Calculated properties

[r2SCAN meta-GGA] MnFe2Ni2 (R-3m), (0001) surface, 12.0 Å film: density of states N(E) averaged over approximately E_F ± 0.2 eV = 0.785 states/eV per atom, degree of spin polarisation around E_F = -64.15 %, highest spin magnetic moment among all atomic sites = 3.760 μ_B
[rMGGAC] TaHfSe2Te2 (P2/m, No. 10), free-standing 2D crystal, 1 layer: density of states N(E) averaged over approximately E_F ± 0.2 eV = 0.434 states/eV per atom
[DFT-LDA] NiNb(110) surface (P4/mmm, No. 123), 5.7 Å film: density of states N(E) averaged over approximately E_F ± 0.2 eV = 1.023 states/eV per atom
[HISS] CuAgSr, (11-20) thin film, about 11 Å thick, with Pd for the outermost Ag (remark: doubtful): density of states N(E) averaged over approximately E_F ± 0.2 eV = 0.295 states/eV per atom
[r²SCAN+rVV10] AuIn6Bi2 (P2/m): density of states N(E) averaged over approximately E_F ± 0.2 eV = 0.408 states/eV per atom
[DFT (PBEsol)] Zn2AuLaGe(100) surface (I4mm, No. 107), 6.3 Å film: density of states N(E) averaged over approximately E_F ± 0.2 eV = 0.545 states/eV per atom
[HSE06 hybrid DFT] InY3Mg2(11-20) surface (P-3m1, No. 164), 10.6 Å film: density of states N(E) averaged over approximately E_F ± 0.2 eV = 0.878 states/eV per atom
[DFT (PBEsol)] HfZr2Ti2N5 (Immm): density of states N(E) averaged over approximately E_F ± 0.2 eV = 0.393 states/eV per atom, G_H = 171.2 GPa, E_VRH = 425.7 GPa, ν_H = 0.243, longitudinal sound speed in the polycrystalline material = 7.896 km/s, S-wave velocity of the polycrystalline material = 4.600 km/s
[BEEF-vdW] BiNiSe, (001) thin film, about 9 Å thick, with In for the outermost Bi: density of states N(E) averaged over approximately E_F ± 0.2 eV = 0.569 states/eV per atom
[MS1] AlTiZrSc(100) surface (P4/nmm, No. 129), 6.2 Å film: density of states N(E) averaged over approximately E_F ± 0.2 eV = 1.434 states/eV per atom
[DFT (PBEsol)] RuV2Ti(110) surface (F-43m, No. 216), 6.4 Å film: density of states N(E) averaged over approximately E_F ± 0.2 eV = 1.428 states/eV per atom
[optPBE-vdW] Ni6CoHf2(001) surface (C2/m, No. 12), 17.8 Å film: density of states N(E) averaged over approximately E_F ± 0.2 eV = 1.070 states/eV per atom, degree of spin polarisation around E_F = -11.76 %, highest spin magnetic moment among all atomic sites = 0.720 μ_B
[r²SCAN+SOC] RhCa8(111) surface (Fm-3m, No. 225), 19.1 Å film (remark: doubtful): density of states N(E) averaged over approximately E_F ± 0.2 eV = 0.851 states/eV per atom
[r2SCAN meta-GGA] CuNiF6 (R-3, No. 148) (remark: doubtful): density of states N(E) averaged over approximately E_F ± 0.2 eV = 0.317 states/eV per atom, degree of spin polarisation around E_F = -100 %, highest spin magnetic moment among all atomic sites = 1.053 μ_B
[DFT (PBEsol)] TaCo2Al (Fm-3m), (110) surface, 8.3 Å film: density of states N(E) averaged over approximately E_F ± 0.2 eV = 0.855 states/eV per atom, highest spin magnetic moment among all atomic sites = 0.000 μ_B
[r²SCAN+SOC] Mo5Nb(010) surface (C2/m, No. 12), 4.5 Å film: density of states N(E) averaged over approximately E_F ± 0.2 eV = 1.145 states/eV per atom
[HSE06 hybrid DFT] PdV(110) surface (P4/mmm, No. 123), 5.6 Å film: density of states N(E) averaged over approximately E_F ± 0.2 eV = 0.822 states/eV per atom
[DFT (PBEsol)] PdCo6(11-20) surface (R-3m, No. 166), 5.0 Å film: density of states N(E) averaged over approximately E_F ± 0.2 eV = 1.067 states/eV per atom, degree of spin polarisation around E_F = -70.09 %, highest spin magnetic moment among all atomic sites = 1.949 μ_B
[r²SCAN+D3(BJ)-ATM] ordered LaIn0.5Ga0.5 (Fm-3m, No. 225): density of states N(E) averaged over approximately E_F ± 0.2 eV = 0.487 states/eV per atom, Fermi velocity averaged over the Fermi surface = 4.156 10⁵ m/s
[r2SCAN meta-GGA] MoV2Nb(110) surface (P4/mmm, No. 123), 6.5 Å film: density of states N(E) averaged over approximately E_F ± 0.2 eV = 1.327 states/eV per atom
[DFT (PBEsol)] Cu3Co (P-6m2, No. 187): density of states N(E) averaged over approximately E_F ± 0.2 eV = 0.638 states/eV per atom, Fermi velocity averaged over the Fermi surface = 4.425 10⁵ m/s, degree of spin polarisation around E_F = -46.18 %, G_H = 65.53 GPa, E_VRH = 175.4 GPa, elastic stiffness c11 = 287.1 GPa
[optB86b-vdW] AuPdSb2, (10-10) thin film, about 15 Å thick: density of states N(E) averaged over approximately E_F ± 0.2 eV = 0.462 states/eV per atom
[DFT (PBEsol)] ZnLa2Si(010) surface (P21/m, No. 11), 6.2 Å film: density of states N(E) averaged over approximately E_F ± 0.2 eV = 1.204 states/eV per atom
[DFT (PBEsol)] Ta4Nb (I4/m), (001) surface, 11.5 Å film: density of states N(E) averaged over approximately E_F ± 0.2 eV = 1.088 states/eV per atom
[vdW-DF-C09] Pd4Mn(001) surface (I4/m, No. 87), 7.8 Å film (remark: not the ground state): density of states N(E) averaged over approximately E_F ± 0.2 eV = 1.000 states/eV per atom, degree of spin polarisation around E_F = 22.10 %, highest spin magnetic moment among all atomic sites = 4.299 μ_B
[r²SCAN+SOC] YCu4Zn2 (I4/mmm), (100) surface, 9.5 Å film (remark: doubtful): density of states N(E) averaged over approximately E_F ± 0.2 eV = 0.379 states/eV per atom
[BLYP] CoIr2Ru (I4/mmm, No. 139): density of states N(E) averaged over approximately E_F ± 0.2 eV = 1.259 states/eV per atom, Fermi velocity averaged over the Fermi surface = 4.251 10⁵ m/s, degree of spin polarisation around E_F = 0.22 %, highest spin magnetic moment among all atomic sites = 0.367 μ_B
[r2SCAN meta-GGA] NiScMg, (001) thin film, about 8 Å thick (on the ordered crystal's own axes): density of states N(E) averaged over approximately E_F ± 0.2 eV = 0.835 states/eV per atom
[WC] Al2InIr3(110) surface (P4/mmm, No. 123), 10.5 Å film: density of states N(E) averaged over approximately E_F ± 0.2 eV = 0.458 states/eV per atom
[HISS] Mn2NbHf(110) surface (Fm-3m, No. 225), 8.7 Å film: density of states N(E) averaged over approximately E_F ± 0.2 eV = 0.608 states/eV per atom, degree of spin polarisation around E_F = -26.76 %, highest spin magnetic moment among all atomic sites = 3.719 μ_B
[HSE06 hybrid DFT] Rh3Ta, (0001) thin film, about 11 Å thick, with Co for the outermost Rh: density of states N(E) averaged over approximately E_F ± 0.2 eV = 0.373 states/eV per atom, degree of spin polarisation around E_F = -57.59 %, highest spin magnetic moment among all atomic sites = 1.997 μ_B
[HISS] MoTi2HfN4(11-20) surface (P-3m1, No. 164), 4.4 Å film: density of states N(E) averaged over approximately E_F ± 0.2 eV = 0.317 states/eV per atom